| compound | symmetry | case | functional | result |
|---|---|---|---|---|
| ZnO | P63mc | Mn on Zn's site at the inversion domain boundary of the type IDB* on (10-10), charge 0 | r2SCAN meta-GGA | net atomic charge of Mn from Bader analysis, site nearest the fault plane 1.43 e; d_min(Mn–X) at the site nearest the fault plane, X = any neighboring atom 2.016 Å; Q_Bader(Mn), far from the fault 1.43 e; Mn nearest-neighbour distance far from the fault plane 2.032 Å; relaxation volume far from the fault 2.7 Å^3 |
| Re | #194 | vacancy-mediated migration of manganese, on Re's site, paired with a vacancy of Re | r2SCAN meta-GGA | net atomic charge of Mn from Bader analysis, lowest-energy state 0.54 e; magnetic moment of Mn in the lowest-energy state 2.92 μ_B; relaxation volume Ω_rel of the lowest-energy state -6.4 Å^3; shortest Mn-Re distance in the lowest-energy state 2.69 Å |